With PET-MAD-S 1.6 (machine-learned potential), we obtain for a two-dimensional (2D) nanosheet of TaMoS3Te (P2/m, #10) (layer number N = 1) (remark: doubtful: it includes the strain energy of another functional's geometry) a formation energy of -0.9 eV/atom.
Calculations on CaMgAgGaSe4 (I-4, #82) with hybrid DFT (HSE06) yield a formation energy of -1.1 eV/atom.
Calculations on Ba5ZnIn2 (Pbam) with SevenNet-0 (machine-learned potential) yield a formation energy of -0.3 eV/atom.
Calculations on Fr2N2Br (C2/m, #12) with DFT-PBEsol yield a formation energy of -0.8 eV/atom.
With r2SCAN+D3(BJ), we obtain for TaW2S4Se2 (Cm, #8) a formation energy of -0.9 eV/atom.
Calculations on HfZrRuRh (F-43m, #216) with r2SCAN+rVV10+SOC (remark: doubtful: it includes the strain energy of another functional's geometry) yield a formation energy of -0.8 eV/atom.
With r2SCAN+rVV10, we obtain for HfFe4Ge2 (P42/mnm) (remark: doubtful: it includes the strain energy of another functional's geometry) a formation energy of -0.2 eV/atom.
Calculations on CrCo7Rh (Imm2) with DFT-PBEsol (remark: doubtful) yield a formation energy of 0.0 eV/atom.
With hybrid DFT (HSE06), we obtain for ordered Ga0.5Al0.5P0.25Sb0.75 (Cm, #8) a formation energy of -0.3 eV/atom.
With MACE-MPA-0+D3(BJ) (machine-learned potential), we obtain for orthorhombic cadmium stannate a formation energy of -1.6 eV/atom.
With DFT (r2SCAN), we obtain for KSnH (P21/m) a formation energy of -0.3 eV/atom.
Calculations on AsP3Te6 (Cm, #8) with PBEsol+D3(BJ) (remark: doubtful: it includes the strain energy of another functional's geometry) yield a formation energy of 0.2 eV/atom.
With LAK, we obtain for IrSn2Pb2 (Pnc2, #30) a formation energy of 0.0 eV/atom.
With DFT (r2SCAN), we obtain for BeCd2SeTe2 (Imm2, #44) a formation energy of -0.5 eV/atom.
Calculations on KGeTe3 (P-1, #2) with PET-OMat-S (machine-learned potential) yield a formation energy of -0.4 eV/atom.
Calculations on V2MoFe (Fm-3m, #225) with PET-OMat-S (machine-learned potential) yield a formation energy of -0.1 eV/atom.